Simulation summary

MgCdSn2O4 (Pmm2)
functional: SevenNet-0+D3(BJ) (machine-learned potential)
lowest Γ-point phonon frequency excluding acoustic modes (imaginary reported as negative): 37.59 1/cm

C3H5NS2 (P-1), at 6 GPa
functional: HSE06+D3
CBM effective mass: 1.90 m_0

AuMg2CrN (P4/mmm)
functional: LDA
remark: not the ground state
magnetic moment: 0.5 μB per atom

Pt2CoCr (P4/mmm), (001) biaxial strain, ε = +4.5%
functional: r²SCAN+SOC
magnetic moment: 1.3 μB per atom